crystal & space group & case & functional & remark & result \\
\hline
isolated Ti atom on a suspended pristine 1H-WSe$_2$ monolayer & - & - & RPBE on r²SCAN+rVV10 geometries & the same calculation in r2SCAN+rVV10 missed its lab check; a lower state that displaces an atom of the sheet isn't counted & binding energy (at its deepest site, against the free atom, positive if bound) 1.11 eV \\
a-InGaO (In:Ga = 1:1) & - & O atom (bonded to 2 In and 1 Ga at 1.82 to 2.11 Å), melt-quench model no. 4, without defects & r²SCAN & such values missed their lab check; a learned potential made the glass & quadrupole coupling C_Q of ¹⁷O 4.24 MHz; field-gradient asymmetry η 0.52 \\
bixbyite In2O3 & Ia-3 & N on O's site next to Si on In's site, charge +3, spin 1/2, on the In site with 6 O at a mean 2.19 Å, about C1 symmetry, nucleus: O with 1 Si at 1.82 Å and 3 In at 2.20 to 2.33 Å, 2.7 Å from the atom with the most spin & HSE & - & net p spin on the atom (in its PAW sphere) 0.020 electrons \\
polar orthorhombic Hf$_{0.5}$Zr$_{0.5}$O$_2$ whose cation sites are 6.25% Al and 3.12% Ce, with 1.56% of the O sites vacant to compensate & - & cell relaxed to zero stress, single Zr$_{15}$Hf$_{14}$Al$_2$CeO$_{63}$ SQS, lowest-energy polarization inversion path found with no imposed uniformity, 32 f.u. & r²SCAN & not checked against measurements & switching barrier 23.4 meV per formula unit \\
bare (100) face of TiN & - & reaction [C5H4N]* + Hf(NMe2)4 → NMe2* + [C5H4N]Hf(NMe2)3* (Hf(NMe2)4 = tetrakis(dimethylamido)hafnium) at a full inhibitor layer of pyridine (bound by pyridine → C5H4N* + ½ H2; 4.5 per nm²), less one molecule per cell,, surface cell area 1.78 nm² & optB88-vdW//r²SCAN+rVV10 & not checked against measurements; from a constrained structure, not a true saddle; its electronic state is in doubt & activation barrier (from the adsorbed state) 3.39 eV \\
amorphous InGaZnO4 of low density (5.53 g/cm³) & - & O atom (bonded to 1 In and 2 Ga; 3.82 Å from the defect) at an O vacancy holding one H (charge -1; as H on metal; the missing O was bonded to 1 Ga and 2 Zn; nearest metals Zn at 1.8 Å, Zn at 2.5 Å, Ga at 2.7 Å, Zn at 3.4 Å and Ga at 3.8 Å) & LAK on r²SCAN geometries & such values missed their lab check; a learned potential made the glass; metals trap two of the electrons, and in HSE06 such forms are almost never as stable as charge +1 & quadrupole coupling C_Q of ¹⁷O 4.81 MHz \\
short-circuited W(110)/Hf$_{0.5}$Zr$_{0.5}$O$_2$(001)/W(110) capacitor with a polar Pca2_1 film & - & 8 cation planes thick, ordered alloy, bcc W strained to fit the film, abrupt single-domain model, polarization counted from cubic fluorite, planes counted from the interface that the polarization points away from & r²SCAN+rVV10 & not checked against measurements & density of states at the Fermi level in cation plane 7 0.0085 per eV per cation; density of states at the Fermi level in cation plane 8 0.21 per eV per cation \\
amorphous SiOCN with 11% H (modelled as Si40O40N18C10H14) & - & reaction Si-N + H2 → Si-H + H-N of one molecule with one Si-N bond, at one 1.75 Å bond picked for a low product, with the attacked Si bonded to 2 O and 2 N, and the leaving N to 3 Si at angles of 125° and 126° to the bond & rev-vdW-DF2 on r²SCAN+rVV10 geometries & not checked against measurements; the glass is a bond-switching model & energy of the molecule beside the bond before it reacts (relative to the free gas and the empty glass) -0.16 eV \\
MoSF$_3$ + F⁺ dissociation channel of the isolated, rearranged MoSF$_4$⁺ ion & - & - & ωB97M-V//ωB97X-D3(BJ) & not checked against measurements; unsure, as CCSD(T) disagrees & dissociation energy at 0 K 10.90 eV \\
Al-substituted rutile TiO$_2$ (8-f.u. supercell, 2 Al_Ti, 1 oxygen vacancy) & - & lowest arrangement found, (100) film clamped to the lattice of RuO2, space group Cm, the ideal rutile cell's axes, single domain at 0 K and fixed strain & LDA & the same calculation in r2SCAN+rVV10 missed its lab check; functionals give different space groups; the cell is polar, so this may be a frozen ferroelectric's response; undoped rutile TiO2 comes out much too soft & permittivity between fields of ±1 MV/cm (normal to the film) 33.0; polarization induced by 1 MV/cm (normal to the film, in the stiffer sense) 2.78 μC/cm²; energy density stored at 1 MV/cm (normal to the film, in the stiffer sense) 1.38 J/cm³ \\
Pd cluster with 3 atoms on W(110) & - & most stable cluster geometry obtained, surface reaction not included & r²SCAN+rVV10 & this method missed its lab check; this method wrongly makes the bulk metal magnetic & energy per atom relative to the bulk metal -0.68 eV \\
clean m-HfO$_2$($\bar{1}$11) & - & surface Hf atom (bonded to 6 O, and to N of the adsorbate; 0.8 Å below the adsorbate-free surface's top heavy atom) beside intact adsorbed SiMe3(NMe2), surface coverage 0.76 nm⁻² & HSE06 ΔSCF on r²SCAN+rVV10 geometries & its lab check passed, but had no case like this; less sure for a transition metal in a compound & core-level Hf 4f7/2 binding-energy shift (relative to the substrate's own line) -0.10 eV \\
gas-phase protolysis WH2Cp2 + N2H4 → WH2(NH2NH)Cp + CpH & - & - & PW6B95-D3(BJ)//ωB97X-D3(BJ) & the same calculation in ωB97M-V missed its lab check on activation energies & activation enthalpy at 298 K (from separated reactants, singlet path) 157.8 kJ/mol \\
the gas-phase dissociative ionization e⁻ + CClI2 → CClI + I⁺ + 2 e⁻ & - & - & B2GP-PLYP-D3(BJ)//ωB97X-D3(BJ) & not checked against measurements & thermochemical threshold energy at 0 K 12.14 eV \\
amorphous multicomponent oxide with In, Ga and Zn cations in a mole ratio of 2:3:1 & - & In atom (bonded to 6 O at 2.08 to 2.30 Å), melt-quench model no. 1, without defects & LAK on r²SCAN geometries & such values missed their lab check, which had only other elements; a learned potential made the glass & quadrupole coupling C_Q of ¹¹⁵In -273 MHz \\
gas-phase dissociative ionization e⁻ + Nb(O)Me2 → Nb(O)Me + CH3⁺ + 2 e⁻ & - & - & ωB97M-V//ωB97X-D3(BJ) & not checked against measurements & thermochemical threshold energy at 0 K 12.74 eV \\
the gas-phase dissociation SeCl(SH)⁺ → Se(SH)⁺ + Cl & - & - & ωB97M-V//ωB97X-D3(BJ) & not checked against measurements; a ground state's spin is unsure & dissociation energy at 0 K 2.53 eV \\
bare (111)-oriented copper surface & - & ordered monolayer of the sulfonic acid C10H5F17O3S (R-SO3H → RSO3* + ½ H2, R = 1H,1H,2H,2H-perfluorodecyl), coverage 3.64 molecules nm⁻², 2 per surface cell & rev-vdW-DF2 & not checked against measurements & reaction energy per molecule (from the uncoated surface and the gas, negative if favourable) -1.70 eV; reaction energy per area (from the uncoated surface and the gas, negative if favourable) -6.2 eV/nm²; work function of the uncoated surface 5.05 eV \\
isolated system of one neutral manganese atom and one neutral lutetium atom & - & spin-polarized (unrestricted), lowest state found & scalar-relativistic ωB97M-V & unlike r2SCAN's & net number of unpaired spins (0.3 Å apart) 0.00; net number of unpaired spins (0.35 Å apart) 0.00; net number of unpaired spins (1.8 Å apart) 4 \\
Be-Sn co-doped wurtzite GaN with 4.17% Be and 4.17% Sn on the cation sites & - & zero stress, one Ga$_{44}$Be$_2$Sn$_2$N$_{48}$ special quasirandom structure (SQS), single-domain & r²SCAN & not checked against measurements & piezoelectric constant e33 0.73 C/m²; piezoelectric constant e31 -0.40 C/m²; piezoelectric constant e15 -0.27 C/m²; piezoelectric constant e31,f of a clamped film -0.58 C/m² \\
Si & - & Ag$_{\mathrm{Si}}$, lowest-energy structure taken separately for each charge & DD-r²SCAN & - & relaxation volume (charge -2, Fermi level at the valence band top) 4.1 Å³; relaxation volume (charge -2, Fermi level at the conduction band bottom) 9.5 Å³; slope of the formation energy with tensile biaxial strain in the (001) plane (charge -2, Fermi level at the valence band top, minimum over orientations) -110 meV/%; slope of the formation energy with tensile biaxial strain in the (001) plane (charge -2, Fermi level at the valence band top, maximum over orientations) 7 meV/%; slope of the formation energy with tensile strain under uniaxial stress along [110] (charge -2, Fermi level at the valence band top, minimum over orientations) -51 meV/%; slope of the formation energy with tensile strain under uniaxial stress along [110] (charge -2, Fermi level at the valence band top, maximum over orientations) 3 meV/% \\
reaction Co(acac)3(g) + 13/2 SiH2Cl2(g) → CoSi2(s) + 9/2 SiCl2(g) + 9/2 C2H2(g) + 6 CO(g) + 21/2 H2(g) + 4 HCl(g) & - & acac: acetylacetonate & optB88-vdW//rev-vdW-DF2 & this method missed its lab check, putting depositions too far uphill & electronic reaction energy 28.51 eV; reaction free energy with each gas at 1 bar (200 °C) 10.81 eV; reaction free energy with each gas at 1 bar (300 °C) 7.67 eV; reaction free energy with each gas at 1 bar (400 °C) 4.52 eV \\
the gas-phase reaction Pd(acac)2 + NH3 → Pd(NH2)(acac) + Hacac & - & acac: acetylacetonato & ωB97M-V//PBE0-D3(BJ) & not checked against measurements & reaction enthalpy at 298 K 166.5 kJ/mol; Gibbs energy of reaction at 298 K and 1 bar 146 kJ/mol; Gibbs energy of reaction at 500 K and 1 bar 130 kJ/mol; Gibbs energy of reaction at 700 K and 1 bar 114 kJ/mol \\
Zn/Si co-substituted GaN in the layered hexagonal phase, kept flat, with cation-site fractions of 8.33% and 8.33%, respectively & - & fully relaxed, single Ga$_{40}$Zn$_4$Si$_4$N$_{48}$ SQS & GGA-PBEsol & not checked against measurements & energy relative to the wurtzite phase 433.3 meV per formula unit \\